Computed values

PET-MAD-S 1.6 (machine-learned potential) run on CaMg2Au2 (I4/mmm) finished: bulk modulus = 62 GPa